Simulation summary

Formula  Space group  System  Functional  Result
TaAsCl  -  2D form, +3.2% uniaxial strain along a shortest lattice vector, other dimensions held  PBEsol  DOS near E_F (about ±0.2 eV) 0.605 states/eV per atom; uniaxial stress (tension positive) 1.222 N/m
ordered Zr₀.₅Ti₀.₅I₄  C2, no. 5  -1% biaxial strain in the (100) plane  r2SCAN+D3(BJ)  E(ε) − E(0) 1.020 meV per atom; direction-averaged in-plane stress σ_ip (positive for tension) -0.380 GPa